DFT results

With r2SCAN meta-GGA, we obtain for antipolar Pbca Hf0.5Zr0.5O2 co-doped with 6.25% Y and 6.25% Sc on the cation sublattice and charge-compensated by 3.12% vacancies on the O sublattice (0 GPa, Hf14Zr14Y2Sc2O62 quasirandom supercell, single configuration) (remark: not checked against measurements; the polar phase is strongly distorted) an energy relative to the polar Pca21 phase of 0.7 meV per formula unit.

With r2SCAN+rVV10, we obtain for orthorhombic antipolar HfO2 (space group No. 61, Pbca) containing indium on 6.25% and niobium on 6.25% of its cation sites (0 GPa, Hf28In2Nb2O64 quasirandom supercell, single configuration) (remark: not checked against measurements) an energy relative to the polar Pca21 phase of -16.7 meV per formula unit.

With DFT-LDA, we obtain for tetragonal (P42/nmc) Hf0.5Zr0.5O2 with Ge on 3.12% of the cation sites and uncompensated vacancies on 1.56% of the O sites (stress-free, one quasi-random Zr16Hf15GeO63 cell) (remark: the same calculation in r2SCAN+rVV10 missed its lab check; the tetragonal cell is distorted, and is tetragonal only on average) an energy relative to the polar Pca21 phase of 18.7 meV per formula unit.

Calculations on monoclinic (P21/c) HfO2 with Pb on 6.25% of the cation sites and compensating vacancies on 3.12% of the O sites (stress-free, one quasi-random Hf30Pb2O62 cell) with HSE06 on r2SCAN+rVV10 geometries (remark: not checked against measurements) yield an energy relative to the polar Pca21 phase of -33.7 meV per formula unit.

With r2SCAN+rVV10, we obtain for Sn-doped antipolar orthorhombic Pbca ZrO2 with 25% of the cation sites occupied by Sn (0 GPa, Zr24Sn8O64 quasirandom supercell, single configuration) (remark: not checked against measurements) an energy relative to the polar Pca21 phase of -4.0 meV per formula unit.

With DFT-LDA, we obtain for HfO2 in the monoclinic P21/c phase with cation-site fractions of 6.25% La and 6.25% Gd and a compensating O-site vacancy fraction of 3.12% (0 GPa, Hf28La2Gd2O62 quasirandom supercell, single configuration) (remark: not checked against measurements) an energy relative to the polar Pca21 phase of -11.0 meV per formula unit.

With r2SCAN meta-GGA, we obtain for ZrO2 in the monoclinic P21/c phase with cation-site fractions of 6.25% Ga and 6.25% Sc and a compensating O-site vacancy fraction of 3.12% (0 GPa, Zr28Ga2Sc2O62 quasirandom supercell, single configuration) (remark: not checked against measurements; the polar phase is strongly distorted) an energy relative to the polar Pca21 phase of -42.2 meV per formula unit.

With r2SCAN+rVV10, we obtain for centrosymmetric orthorhombic (Pbcn) HfO2 with Ba dopants on 9.38% of the metal sites and dopant-compensating vacancies on 4.69% of the O sites (0 GPa, Hf29Ba3O61 quasirandom supercell, single configuration) (remark: not checked against measurements; a more distorted form of the stress-free polar phase is lower) an energy relative to the polar Pca21 phase of -0.1 meV per formula unit.

With r2SCAN+rVV10, we obtain for Ti-doped antipolar orthorhombic Pbca HfO2 with 25% of the cation sites occupied by Ti (0 GPa, Hf24Ti8O64 quasirandom supercell, single configuration) (remark: not checked against measurements) an energy relative to the polar Pca21 phase of -11.5 meV per formula unit.

Calculations on m-ZrO2 (space group P21/c) with substitutional Y at 6.25% of cation sites and F at 3.12% of anion sites (0 GPa, Zr30Y2O62F2 quasirandom supercell, single configuration) with r2SCAN meta-GGA (remark: not checked against measurements) yield an energy relative to the polar Pca21 phase of -42.1 meV per formula unit.

With DFT-LDA, we obtain for antipolar orthorhombic (Pbca) ZrO2 with Ge on 6.25% of the cation sites, with the dopants filling adjacent cation planes in turn, normal to the polar phase's c axis (Zr30Ge2O64 supercell, zero stress) (remark: not checked against measurements) an energy relative to the polar Pca21 phase of 14.1 meV per formula unit.

Calculations on monoclinic P21/c HfO2 with uncompensated V_O on 3.12% of the O sites (Hf32O62 supercell, zero stress) with r2SCAN meta-GGA (remark: not checked against measurements) yield an energy relative to the polar Pca21 phase of -52.7 meV per formula unit.

Calculations on HfO2 with the monoclinic P21/c structure, Mn acceptors on 3.12% of the cation sublattice, O-site vacancies (1.56%) providing charge compensation (0 GPa, Hf31MnO63 quasirandom supercell, single configuration) with HSE06 on r2SCAN+rVV10 geometries (remark: not checked against measurements) yield an energy relative to the polar Pca21 phase of -69.7 meV per formula unit.

Calculations on tetragonal (P42/nmc) HfO2 doped with 3.12 at.% Te (cation basis) (0 GPa, Hf31TeO64 quasirandom supercell, single configuration) with r2SCAN+rVV10 (remark: this method missed its lab check) yield an energy relative to the polar Pca21 phase of 87.1 meV per formula unit.

With DFT (PBEsol), we obtain for N-doped tetragonal (P42/nmc) Hf0.5Zr0.5O2 with N on 9.38% of anion sites and charge-compensating O vacancies on 4.69% of O sites (0 GPa, Hf16Zr16O55N6 quasirandom supercell, single configuration) (remark: the same calculation in r2SCAN+rVV10 missed its lab check; a more distorted form of the stress-free polar phase is lower) an energy relative to the polar Pca21 phase of -45.8 meV per formula unit.

Calculations on 3.12 cat.% Si-doped tetragonal HfO2 (P42/nmc) with 3.12% uncompensated O vacancies per O site (0 GPa, Hf31SiO62 quasirandom supercell, single configuration) with DFT (PBEsol) (remark: the same calculation in r2SCAN+rVV10 missed its lab check) yield an energy relative to the polar Pca21 phase of 35.6 meV per formula unit.